Simulation summary

PBE predicts that Sr3HfTi2O9 [P4/mmm] (at 12 GPa) has a lattice constant a of 3.942 Å, a lattice constant c of 11.73 Å, a density of 6.205 g/cm³, a mean distance to the nearest neighbour of 2.099 Å, a shortest distance from O to its first shell of neighbours of 1.895 Å and a longest distance from O to its first shell of neighbours of 2.060 Å. PBE predicts that BaMn4B [Pnma] has a lattice constant a of 5.975 Å, a lattice constant b of 5.671 Å and a lattice constant c of 11.63 Å. PBEsol gives ordered Nb0.8Ta0.2N [P-6m2] (-2% uniaxial strain along [0001]) a lattice constant a of 2.943 Å, a lattice constant c of 14.01 Å, a density of 9.835 g/cm³, a mean distance to the nearest neighbour of 2.201 Å, a shortest distance from N to its first shell of neighbours of 2.200 Å and a longest distance from N to its first shell of neighbours of 2.208 Å. PBEsol gives In2GaAlO6 [R3] (-1% uniaxial strain along [0001]) a lattice constant a of 5.212 Å, a lattice constant c of 13.44 Å, a density of 6.653 g/cm³, a mean distance to the nearest neighbour of 1.955 Å, a shortest distance from Al to its first shell of neighbours of 1.891 Å and a longest distance from Al to its first shell of neighbours of 1.987 Å. PBEsol predicts that FeCo2Ni4Au [Pmm2] (+1% biaxial strain in the (100) plane) has a lattice constant a of 3.537 Å, a lattice constant b of 3.636 Å, a lattice constant c of 7.098 Å, a density of 11.01 g/cm³, a mean distance to the nearest neighbour of 2.461 Å and a shortest distance from Ni to its first shell of neighbours of 2.425 Å. PBE+U gives Na8Mn5O10 [Cm] a lattice constant a of 8.825 Å, a lattice constant b of 14.06 Å, a lattice constant c of 5.754 Å and a β of the conventional cell of 112.6 °. PBE+D3(BJ) predicts that a 2D sheet of SnPt2Se3S3 has a lattice constant a of 3.683 Å, a mean distance to the nearest neighbour of 2.510 Å and a height between the outermost atoms of 13.02 Å. PBEsol gives a 2D sheet of MoSe2 (molybdenum(IV) selenide) a lattice constant a of 3.269 Å, a mean distance to the nearest neighbour of 2.517 Å and a height between the outermost atoms of 3.331 Å. PBE gives ordered CdSe0.5Te0.5 [R3m] a lattice constant a of 4.533 Å, a lattice constant c of 22.20 Å, a density of 5.440 g/cm³, a mean distance to the nearest neighbour of 2.730 Å, a shortest distance from Cd to its first shell of neighbours of 2.679 Å and a longest distance from Cd to its first shell of neighbours of 2.862 Å. PBE predicts that LaBiAl2O6 [R32] (+1.5% biaxial strain in the (0001) plane) has a lattice constant a of 5.494 Å, a lattice constant c of 13.05 Å, a density of 7.271 g/cm³, a mean distance to the nearest neighbour of 2.045 Å, a shortest distance from Al to its first shell of neighbours of 1.939 Å and a longest distance from Al to its first shell of neighbours of 1.953 Å. PBEsol gives ordered Sn0.0625Ge0.3125Si0.625 [P1] (-3.6% uniaxial strain along [010]) a lattice constant a of 6.895 Å, a lattice constant b of 7.603 Å, a lattice constant c of 7.874 Å, a density of 3.726 g/cm³, a mean distance to the nearest neighbour of 2.358 Å and a shortest distance from Sn to its first shell of neighbours of 2.501 Å. PBEsol predicts that WS3 (tungsten(VI) sulfide) [P6/mmm] (at 2 GPa) has a lattice constant a of 8.947 Å, a lattice constant c of 4.604 Å, a density of 4.371 g/cm³, a mean distance to the nearest neighbour of 2.308 Å, a shortest distance from S to its first shell of neighbours of 2.302 Å and a longest distance from S to its first shell of neighbours of 2.314 Å. LDA gives InCuO [Cmme] a lattice constant a of 5.868 Å, a lattice constant b of 8.499 Å, a lattice constant c of 3.903 Å, a density of 6.633 g/cm³ and a mean distance to the nearest neighbour of 1.971 Å. PBE+D3(BJ) predicts that ordered In0.25Ga0.75S [P3m1] has a lattice constant a of 3.656 Å, a lattice constant c of 15.68 Å, a density of 4.138 g/cm³ and a mean distance to the nearest neighbour of 2.392 Å. PBE predicts that Zr11VO24 [Pmm2] (+2% biaxial strain in the (001) plane) has a lattice constant a of 7.408 Å, a lattice constant b of 10.96 Å, a lattice constant c of 5.220 Å, a density of 5.636 g/cm³, a mean distance to the nearest neighbour of 2.053 Å and a shortest distance from O to its first shell of neighbours of 1.841 Å. PBE+D3(BJ) gives ordered W0.25Mo0.75S2 [P-6m2] (-1% biaxial strain in the (0001) plane) a lattice constant a of 3.119 Å, a lattice constant c of 24.29 Å, a density of 5.909 g/cm³, a mean distance to the nearest neighbour of 2.395 Å, a shortest distance from Mo to its first shell of neighbours of 2.393 Å and a longest distance from Mo to its first shell of neighbours of 2.393 Å. PBEsol gives Zr2CN [R-3m] (-1.5% uniaxial strain along [11-20]) a lattice constant a of 3.260 Å, a lattice constant c of 16.05 Å, a density of 7.096 g/cm³, a mean distance to the nearest neighbour of 2.294 Å, a shortest distance from Zr to its first shell of neighbours of 2.292 Å and a longest distance from Zr to its first shell of neighbours of 2.321 Å. PBE+U predicts that CaCoV2O7 [P2_1] has a lattice constant a of 5.302 Å, a lattice constant b of 10.50 Å, a lattice constant c of 5.471 Å and a β of the conventional cell of 95.90 °. PBE predicts that ZrSi5N8 [Pm] (-1.6% biaxial strain in the (100) plane) has a lattice constant a of 7.862 Å, a lattice constant b of 2.956 Å, a lattice constant c of 7.755 Å, a density of 3.559 g/cm³, a mean distance to the nearest neighbour of 1.752 Å and a shortest distance from N to its first shell of neighbours of 1.686 Å. LDA predicts that wurtzite aluminium arsenide [P6_3mc] has a lattice constant a of 3.982 Å, a lattice constant c of 6.549 Å, a density of 3.763 g/cm³ and a mean distance to the nearest neighbour of 2.442 Å. Experimentally, AlAs (F-43m) has a density of 3.73 g/cm³ (300 K). PBEsol gives BaAl2HfO6 [I-42m] a lattice constant a of 5.307 Å, a lattice constant c of 7.586 Å, a density of 7.242 g/cm³ and a mean distance to the nearest neighbour of 2.015 Å. r2SCAN+rVV10 predicts that Pb3SeO6 [Cmcm] (at 3 GPa) has a lattice constant a of 10.38 Å, a lattice constant b of 11.50 Å, a lattice constant c of 5.798 Å, a density of 7.640 g/cm³, a mean distance to the nearest neighbour of 1.952 Å and a shortest distance from Se to its first shell of neighbours of 1.636 Å. PBEsol gives Ag5CdSn2 [Pmm2] a lattice constant a of 4.742 Å, a lattice constant b of 6.081 Å, a lattice constant c of 5.208 Å, a density of 9.831 g/cm³, a mean distance to the nearest neighbour of 2.925 Å and a shortest distance from Cd to its first shell of neighbours of 2.916 Å. PBE predicts that Ta2NbWO8 [P2/m] has a lattice constant a of 4.990 Å, a lattice constant b of 2.850 Å, a lattice constant c of 9.990 Å, a density of 8.960 g/cm³, a mean distance to the nearest neighbour of 2.018 Å and a β of the conventional cell of 90.21 °. r²SCAN gives CaCl2 [P42/mnm] (at 1.5 GPa) a lattice constant a of 6.317 Å, a lattice constant c of 4.128 Å, a density of 2.238 g/cm³, a mean distance to the nearest neighbour of 2.701 Å, a shortest distance from Cl to its first shell of neighbours of 2.701 Å and a longest distance from Cl to its first shell of neighbours of 2.716 Å. When CaCl2 (hydrophilite, Pnnm) at ambient pressure is measured, the density is 2.15 g/cm³. PBEsol gives GeTeSe4 [Cmmm] (at 1.5 GPa) a lattice constant a of 8.810 Å, a lattice constant b of 9.036 Å, a lattice constant c of 3.852 Å, a density of 5.590 g/cm³ and a mean distance to the nearest neighbour of 2.585 Å. PBE predicts that PbGe2Se3 [P-3m1] has a lattice constant a of 4.122 Å, a lattice constant c of 10.20 Å, a density of 6.519 g/cm³, a mean distance to the nearest neighbour of 2.890 Å, a shortest distance from Se to its first shell of neighbours of 2.853 Å and a longest distance from Se to its first shell of neighbours of 3.072 Å. PBEsol gives Al2SnO5 [Cmcm] (+1.6% biaxial strain in the (001) plane) a lattice constant a of 3.711 Å, a lattice constant b of 9.777 Å, a lattice constant c of 9.916 Å, a density of 4.664 g/cm³, a mean distance to the nearest neighbour of 1.908 Å and a shortest distance from Sn to its first shell of neighbours of 1.981 Å. PBE gives Mn3SnN [R-3m] (at 16 GPa) a lattice constant a of 5.322 Å, a lattice constant c of 6.738 Å, a density of 8.967 g/cm³, a mean distance to the nearest neighbour of 2.055 Å, a shortest distance from N to its first shell of neighbours of 1.903 Å and a longest distance from N to its first shell of neighbours of 1.903 Å. PBEsol predicts that Hf4N3 [I4/mmm] has a lattice constant a of 4.487 Å, a lattice constant c of 9.032 Å, a density of 13.81 g/cm³, a mean distance to the nearest neighbour of 2.208 Å, a shortest distance from Hf to its first shell of neighbours of 2.160 Å and a longest distance from Hf to its first shell of neighbours of 2.258 Å. PBE gives RhCo [R-3m] a lattice constant a of 2.642 Å, a lattice constant c of 12.70 Å, a density of 10.50 g/cm³ and a mean distance to the nearest neighbour of 2.609 Å. PBE+U gives Y2AuNiO6 [P21/c] a lattice constant a of 5.386 Å, a lattice constant b of 5.979 Å, a lattice constant c of 9.257 Å and a β of the conventional cell of 125.5 °.